DFT results

We ran r2SCAN+U shifted to the HSE06 gap on Br₅CeLa in P2₁/m, monoclinic and found that its refractive index n_b at 589 nm is 1.20, its RI at 589 nm (28° from the c axis) is 2.05 and its refractive index for 589 nm light polarised at an angle of 27° to the a-axis is 2.48.
When KY(NH2)4 in C2/c is calculated with r2SCAN shifted to the HSE06 gap, the refractive index for 589 nm light polarised at an angle of 49° to the a-axis is 1.65, the RI at 589 nm (19° from the c axis) is 1.68 and the refractive index n_b at 589 nm is 1.68.